First-principles data

Task: estimate the HSE result for near-interfacial H_i defect in an a-Al₂O₃/a-InGa₃Zn₂O₈ stack (host a-Al₂O₃, depth from interface 1: 0.6 Å, bonded neighbors: 1 O at q = +1, 2 O at q = -1) (remark: one site in one model; the H stays a proton, with its electrons on the stack's own atoms).
Answer: total spin magnetization in charge state 0 1 μB, shortest bond length of the H atom, to O, charge state 0 1.016 Å, IAO atomic charge of H for the defect in charge state 0 0.36 e and Hirshfeld spin population of the most spin-polarized atom, Ga, charge state 0 0.31 μB

Q: What does rev-vdW-DF2 give for the reaction NH3* + Cl* → NH2* + HCl* on Al-terminated Al3Ti(110) (remark: not checked against measurements)?
A: The ΔE_rxn (species adsorbed separately) is 0.94 eV.

Q: What does r2SCAN+rVV10 give for a free-standing (101) film of 5 cation layers cut from tetragonal (P42/nmc) Hf0.5Zr0.5O2 (indexed on a 3.6 × 3.6 × 5.2 Å cell, Hf and Zr in alternate planes, in-plane lattice relaxed, with areas as cut, bare) (remark: not checked against measurements)?
A: The lower principal in-plane strain from the bulk's lattice (positive if tensile) is -3.83 %, the higher principal in-plane strain from the bulk's lattice (positive if tensile) is -2.55 % and the energy gained by relaxing the in-plane lattice is 45.6 meV per cation.

Q: What does harmonic transition-state theory on rev-vdW-DF2 give for the reaction Pt(cyclo[CH2CH2CHCHCH2CHCHCH])* → Pt* + cyclo[CH2CH2CHCHCH2CHCHCH]* on Si-terminated PtSi(011) (axes b < a < c) (remark: this method missed its lab check on barriers; the surface itself rearranges; a much lower path may exist; no saddle, and the path may rise further)?
A: The lg(k_rev/s⁻¹) at 300 °C, site-normalised, unit coverages is 9.3.

Task: estimate the GGA-PBEsol result for SrCu2Si2 [I4/mmm] (remark: not checked against measurements).
Answer: (ħω_p,a)² 29.1 eV² and squared Drude plasma frequency (ħω_p)² along c 42.5 eV²

Q: What does r²SCAN give for an O atom (bonded to 2 In and 1 Ga; 3.25 Å from the defect) at an O vacancy holding one H (charge -1; as H on metal; the missing O was bonded to 1 In and 2 Ga; nearest metals Ga at 1.6 Å, In at 1.6 Å, Ga at 2.2 Å, In at 3.1 Å and Ga at 3.6 Å) in a-InGaZnO₄ (cooling rate 3 K/ps) (remark: such values missed their lab check; a learned potential made the glass; metals trap two of the electrons, and in HSE06 such forms are almost never as stable as charge +1)?
A: The ¹⁷O quadrupolar coupling constant C_Q is 4.92 MHz and the η_Q is 0.58.

Q: What does ωB97M-V//ωB97X-D3(BJ) give for the removal of one chlorine atom from an isolated TaCl₂(OH) molecule to leave TaCl(OH) (remark: not checked against measurements; a ground state's spin is unsure; spin-contaminated)?
A: The dissociation energy at 0 K is 5.06 eV.

Task: estimate the GGA-PBEsol result for wurtzite GaN with 16.7% Mg and 16.7% Ti on the cation sublattice ((0001) film, equibiaxial strain 0%, one SQS realization (Ga₃₂Mg₈Ti₈N₄₈), single polarization domain) (remark: not checked against measurements).
Answer: piezoelectric coefficient e33 1.14 C m⁻², piezoelectric coefficient e31 -0.44 C m⁻², piezoelectric coefficient e15 -0.24 C m⁻² and effective piezoelectric stress coefficient e31,f of a clamped film -0.89 C m⁻²

Task: estimate the PBEsol ΔSCF on r2SCAN+rVV10 geometries result for a surface O atom (bonded to Si, and to Hf of the adsorbate; 0.3 Å below the adsorbate-free surface's top heavy atom) beside the adsorbed product of the step O-Hf(NEt2)3* → O-HfH(NEt2)2* + EtN=CHMe (earlier: Hf(NEt2)4 binds at O-H and loses NEt2 as HNEt2) on α-cristobalite SiO₂(101) surface with 4.9 single silanol groups per nm² (surface concentration Γ = 0.61 nm⁻²) (remark: its lab check passed, but had no case like this; the product may have lower forms).
Answer: O 1s core-electron binding energy (CEBE) from the adsorbate-free substrate's vacuum level on a scale anchored to one measured line 536.52 eV and O 1s binding energy shift relative to the substrate peak -1.42 eV

Task: estimate the HSE06-D3(BJ)//r2SCAN+rVV10 result for the reaction O-H* + MoCl5 → O-MoCl4* + HCl (with that O pulled off the surface) on amorphous MoO₃ slab with a surface OH density of 4.1 per nm², modeling the native oxide on molybdenum (lateral cell area: 1.46 nm²) (remark: not checked against measurements; one patch of a glass that a learned potential made; other bonds change too).
Answer: reaction energy from the separated reactants to the separated products -0.84 eV

Task: estimate the ωB97M(2)//PBE0-D3(BJ) result for the gas-phase reaction PdBr → Pd + Br (remark: not checked against measurements).
Answer: ΔH_diss(298 K) of the bond 232.7 kJ mol⁻¹

Q: What does r2SCAN with HSE06 band edges + a hydrogenic model with r2SCAN's band mass give for interstitial C in wurtzite InN [P63mc] (remark: an unsure finite-size correction; a lower state may be missing; this method missed its lab check)?
A: The (+/0) defect level above the top of the valence band is 0.67 eV and the donor ionization energy (+/0) is 0.01 eV.